Calculations on interstitial oxygen in the subsurface region of stepped Ru(10-15) (adsorbate density 14.8 O nm⁻² (15/cell), lowest-energy position of the weakest-bound atom for depths from 2.15 to 4.3 Å, remaining adsorbates on the surface) with rev-vdW-DF2 yield a lowest of the three vibrational frequencies of O (host atoms fixed) of 592 cm^-1, a second lowest of the three O normal-mode frequencies in a rigid host of 609 cm^-1 and an O vibrational frequency (highest of three modes, frozen lattice) of 748 cm^-1. With r2SCAN+rVV10 + harmonic transition-state theory on rescaled rev-vdW-DF2 geometries and vibrations, we obtain for inward fluorine diffusion at NiAl(100) (Al-terminated) (1.5 × 10¹⁴ F atoms/cm², migration from the most favorable site no deeper than 2.15 Å to the most favorable one 2.15–4.3 Å deep) (remark: not checked against measurements) a log10 k (k in s⁻¹) at 200 °C of 1.7, a log10 k (k in s⁻¹) at 300 °C of 3.6 and a log10 k (k in s⁻¹) at 400 °C of 4.9. With r2SCAN with HSE06 band edges, we obtain for an interstitial cobalt atom in polar orthorhombic HfO2 [Pca21, #29] (remark: a lower state may be missing; less sure for a partly filled d or f shell; the host's gap may be too narrow) a (-1/-3) defect level above the top of the valence band of 5.20 eV and a (-1/-3) defect level below the bottom of the conduction band of 0.89 eV. Calculations on the etch step F2(g) → F (on the site's neighbour Si) + F (on the site's own Si), with the surface's Si-Si parted (the first reaction of F2 near the Si-Si dimer bond of (*Si)2(*SiH)SiH; doped with As; As in place of a subsurface Si, two bonds from the site) on H-terminated Si(100)-(2×1) (one H per dimer atom) (1.18 nm² supercell) with HSE06-D3(BJ)//r2SCAN+rVV10 (remark: not checked against measurements; a state is metallic, and so sensitive to the k-mesh; for very heavy doping, and the dopant's effect is uncertain by about 0.1 eV; its electronic state is in doubt) yield an energy change on forming the product from the separated reactants of -6.55 eV.